## a-GaZnO (Ga:Zn = 1:5), O atom (bonded to 4 Zn; 3.57 Å from the defect) at interstitial H (charge +1; as a hydroxyl; nearest metals Zn at 2.4 Å, Zn at 2.5 Å, Zn at 2.6 Å, Zn at 2.8 Å and Zn at 2.8 Å)
LAK on r2SCAN geometries results
remark: such values missed their lab check; a learned potential made the glass
C_Q (e²qQ/h) of ¹⁷O: -2.30 MHz

## amorphous In-Ga-Zn-O (In:Ga:Zn = 2:3:1), O atom (bonded to 2 In and 1 Ga at 1.86 to 2.14 Å), quenched structure 6, no defects
LAK on r2SCAN geometries results
remark: such values missed their lab check; a learned potential made the glass
C_Q (e²qQ/h) of ¹⁷O: 4.57 MHz

## amorphous In-Ga-Zn-O (In:Ga:Zn = 2:1:3), O atom (bonded to 2 In and 2 Zn at 2.03 to 2.15 Å), quenched structure 5, no defects
LAK on r2SCAN geometries results
remark: such values missed their lab check; a learned potential made the glass
C_Q (e²qQ/h) of ¹⁷O: 2.02 MHz

## amorphous In-Ga-Zn oxide (In:Ga:Zn = 3:2:1), O atom (bonded to 1 In, 2 Ga and 1 Zn at 1.89 to 2.14 Å), defect-free, quenched sample 5
LAK on r2SCAN geometries results
remark: such values missed their lab check; a learned potential made the glass
C_Q (e²qQ/h) of ¹⁷O: 2.71 MHz

## a-GaZnO (Ga:Zn = 1:1), O atom (bonded to 2 Ga and 1 Zn; 2.90 Å from the defect) at interstitial H (charge -1; as H on metal; nearest metals Ga at 1.6 Å, Ga at 2.5 Å, Zn at 2.7 Å, Ga at 2.8 Å and Zn at 3.0 Å)
HSE06 on r2SCAN geometries results
remark: such values missed their lab check; a learned potential made the glass; usually not the lowest form at this charge; includes a lasting rearrangement of the glass
C_Q (e²qQ/h) of ¹⁷O: 5.28 MHz

## a-InGaO (In:Ga = 2:1), O atom (bonded to 2 In and 1 Ga; 3.07 Å from the defect) at an O vacancy (charge +2; the missing O was bonded to 4 In; nearest metals In at 2.3 Å, In at 2.4 Å, In at 2.5 Å, In at 2.8 Å and In at 3.0 Å)
LAK on r2SCAN geometries results
remark: such values missed their lab check; a learned potential made the glass
C_Q (e²qQ/h) of ¹⁷O: 5.60 MHz

## a-InGaO (In:Ga = 1:2), O atom (bonded to 1 In and 2 Ga; 3.64 Å from the defect) at interstitial H (charge -1; as a hydroxyl; nearest metals Ga at 2.4 Å, Ga at 2.5 Å, Ga at 2.5 Å, In at 2.9 Å and Ga at 3.2 Å)
DFT (r2SCAN) results
remark: such values missed their lab check; a learned potential made the glass; metals trap two of the electrons, and in HSE06 such forms are almost never as stable as charge +1
C_Q (e²qQ/h) of ¹⁷O: 5.56 MHz
electric field gradient asymmetry parameter: 0.54

## a-GaZnO (Ga:Zn = 2:1), O atom (of a hydroxyl; neighbours Ga at 1.87 Å (which has 4 O), Ga at 1.96 Å (3 O); H at 0.969 Å; 0.97 Å from the defect) at an O vacancy holding two H (charge +2; as one H on metal and a hydroxyl; the missing O was bonded to 2 Ga and 1 Zn; nearest metals Ga at 1.8 Å, Ga at 1.9 Å, Zn at 3.2 Å, Ga at 3.4 Å and Ga at 3.5 Å)
HSE06 on r2SCAN geometries results
remark: such values missed their lab check; a learned potential made the glass; the sign means little, as η is near 1
C_Q (e²qQ/h) of ¹⁷O: 7.94 MHz
electric field gradient asymmetry parameter: 0.78

## a-GaZnO (Ga:Zn = 1:2), O atom (bonded to 1 Ga and 3 Zn; 3.32 Å from the defect) at interstitial H (charge -1; as a hydroxyl; nearest metals Ga at 2.3 Å, Zn at 2.4 Å, Zn at 2.6 Å, Zn at 2.7 Å and Zn at 3.0 Å)
DFT (r2SCAN) results
remark: such values missed their lab check; a learned potential made the glass; metals trap two of the electrons, and in HSE06 such forms are almost never as stable as charge +1; includes a lasting rearrangement of the glass
C_Q (e²qQ/h) of ¹⁷O: -1.88 MHz
electric field gradient asymmetry parameter: 0.22

## amorphous Ga2O3, O atom (bonded to 3 Ga at 1.89 to 1.99 Å), defect-free, quenched sample 7
r2SCAN with semicore states results
remark: such values missed their lab check; a learned potential made the glass
C_Q (e²qQ/h) of ¹⁷O: 2.34 MHz

## a-InZnO (In:Zn = 1:5), O atom (bonded to 1 In and 3 Zn; 3.04 Å from the defect) at an O vacancy with one H 2.7 Å away (charge -1; as H on metal; the missing O was bonded to 4 Zn; the metals nearest to the vacant site are Zn at 1.6 Å, Zn at 1.7 Å, Zn at 1.7 Å, Zn at 2.8 Å and Zn at 3.1 Å)
LAK on r2SCAN geometries results
remark: such values missed their lab check; a learned potential made the glass; metals trap two of the electrons, and in HSE06 such forms are almost never as stable as charge +1
C_Q (e²qQ/h) of ¹⁷O: 2.50 MHz

## a-InZnO (In:Zn = 1:2), O atom (bonded to 2 In and 2 Zn at 1.85 to 2.18 Å), quenched structure 7, no defects
LAK on r2SCAN geometries results
remark: such values missed their lab check; a learned potential made the glass
C_Q (e²qQ/h) of ¹⁷O: -2.08 MHz

## a-InGaO (In:Ga = 3:1), O atom (bonded to 2 In and 1 Ga; to 1 In and 2 Ga without the defect; 2.62 Å from the defect) at interstitial H (charge -1; as a hydroxyl; nearest metals In at 2.6 Å, In at 2.6 Å, In at 2.7 Å, In at 2.7 Å and In at 3.1 Å)
LAK on r2SCAN geometries results
remark: such values missed their lab check; a learned potential made the glass; metals trap two of the electrons, and in HSE06 such forms are almost never as stable as charge +1; includes a lasting rearrangement of the glass
C_Q (e²qQ/h) of ¹⁷O: 4.56 MHz

## a-InZnO (In:Zn = 2:1), O atom (bonded to 4 In; 3.11 Å from the defect) at an O vacancy (charge +2; the missing O was bonded to 3 In; nearest metals In at 2.3 Å, In at 2.7 Å, In at 2.8 Å, Zn at 2.9 Å and Zn at 3.0 Å)
DFT (r2SCAN) results
remark: such values missed their lab check; a learned potential made the glass; includes a lasting rearrangement of the glass
C_Q (e²qQ/h) of ¹⁷O: -2.68 MHz
electric field gradient asymmetry parameter: 0.53

## a-In₂O₃, O atom (bonded to 4 In at 2.13 to 2.51 Å), quenched structure 7, no defects
r2SCAN with semicore states results
remark: such values missed their lab check; a learned potential made the glass
C_Q (e²qQ/h) of ¹⁷O: 3.24 MHz

## amorphous In-Ga-Zn oxide (In:Ga:Zn = 1:4:1), O atom (bonded to 1 In, 1 Ga and 1 Zn at 1.82 to 2.14 Å), defect-free, quenched sample 8
r2SCAN with semicore states results
remark: such values missed their lab check; a learned potential made the glass
C_Q (e²qQ/h) of ¹⁷O: 5.42 MHz

## a-InZnO (In:Zn = 5:1), O atom (bonded to 3 In and 1 Zn; 3.72 Å from the defect) at an O vacancy holding one H (charge +1; as H on metal; the missing O was bonded to 2 In and 1 Zn; nearest metals Zn at 1.9 Å, In at 2.2 Å, In at 2.5 Å, Zn at 3.2 Å and In at 3.2 Å)
DFT (r2SCAN) results
remark: such values missed their lab check; a learned potential made the glass; the sign means little, as η is near 1
C_Q (e²qQ/h) of ¹⁷O: -3.31 MHz
electric field gradient asymmetry parameter: 0.92

## a-InGaO (In:Ga = 1:5), O atom (bonded to 1 In and 2 Ga; 2.98 Å from the defect) at an O vacancy holding two H (charge +2; as one H on metal and a hydroxyl; the missing O was bonded to 3 Ga; nearest metals Ga at 1.8 Å, Ga at 2.1 Å, Ga at 2.1 Å, Ga at 3.1 Å and Ga at 3.6 Å)
DFT (r2SCAN) results
remark: such values missed their lab check; a learned potential made the glass
C_Q (e²qQ/h) of ¹⁷O: 6.56 MHz
electric field gradient asymmetry parameter: 0.26

## amorphous In-Ga-Zn-O (In:Ga:Zn = 4:1:1), O atom (bonded to 4 In at 2.11 to 2.21 Å), quenched structure 5, no defects
r2SCAN with semicore states results
remark: such values missed their lab check; a learned potential made the glass
C_Q (e²qQ/h) of ¹⁷O: 2.19 MHz

## amorphous In-Ga-Zn-O (In:Ga:Zn = 5:1:6), O atom (bonded to 3 In and 1 Zn; 3.25 Å from the defect) at an O vacancy (charge 0; the missing O was bonded to 4 Zn; nearest metals Zn at 1.6 Å, Zn at 1.6 Å, Zn at 1.7 Å, Zn at 2.1 Å and Ga at 3.5 Å)
LAK on r2SCAN geometries results
remark: such values missed their lab check; a learned potential made the glass
C_Q (e²qQ/h) of ¹⁷O: 1.55 MHz

## a-InZnO (In:Zn = 1:3), O atom (bonded to 4 Zn at 1.95 to 2.02 Å), quenched structure 5, no defects
LAK on r2SCAN geometries results
remark: such values missed their lab check; a learned potential made the glass
C_Q (e²qQ/h) of ¹⁷O: -2.24 MHz

## amorphous In-Ga-Zn-O (In:Ga:Zn = 1:1:2), O atom (bonded to 1 Ga and 3 Zn; 2.92 Å from the defect) at interstitial H (charge -1; as H on metal; nearest metals Zn at 1.6 Å, Ga at 1.8 Å, Zn at 2.9 Å, Ga at 3.0 Å and Ga at 3.3 Å)
LAK on r2SCAN geometries results
remark: such values missed their lab check; a learned potential made the glass; usually not the lowest form at this charge; includes a lasting rearrangement of the glass
C_Q (e²qQ/h) of ¹⁷O: -2.06 MHz

## amorphous In-Ga-Zn-O (In:Ga:Zn = 3:1:2), O atom (of a hydroxyl; neighbours Ga at 1.89 Å (which has 5 O), In at 2.27 Å (5 O); H at 0.973 Å; 0.97 Å from the defect) at interstitial H (charge -1; as a hydroxyl; nearest metals Ga at 2.4 Å, Ga at 2.5 Å, In at 2.6 Å, In at 2.7 Å and Zn at 3.2 Å)
LAK on r2SCAN geometries results
remark: such values missed their lab check; a learned potential made the glass; it may ionize in a larger cell; metals trap two of the electrons, and in HSE06 such forms are almost never as stable as charge +1
C_Q (e²qQ/h) of ¹⁷O: 6.77 MHz
electric field gradient asymmetry parameter: 0.84

## amorphous In-Ga-Zn-O (In:Ga:Zn = 1:2:1), O atom (bonded to 4 In; 2.87 Å from the defect) at an O vacancy (charge 0; the missing O was bonded to 2 In, 1 Ga and 1 Zn; nearest metals Zn at 1.7 Å, In at 2.1 Å, In at 2.1 Å, Ga at 2.5 Å and In at 3.3 Å)
DFT (r2SCAN) results
remark: such values missed their lab check; a learned potential made the glass
C_Q (e²qQ/h) of ¹⁷O: -2.37 MHz
electric field gradient asymmetry parameter: 0.47